DFT results

Task: estimate the MACE-MPA-0 (machine-learned potential) result for MgInAlO4 (R3m) (-1% uniaxial strain along [1-100]).
Answer: volume 11 Å3/atom

Task: estimate the DFT-PBEsol result for monoclinic ordered YSc₀.₇₅Al₀.₂₅N₂ (P2/m, #10).
Answer: volumetric mass density 5.268 g/cm^3, mean nearest-neighbor separation 2.276 Å, length of lattice vector a 5.669 Å, length of lattice vector b 3.272 Å, cell length c 10.85 Å and conventional-cell β 99.50 deg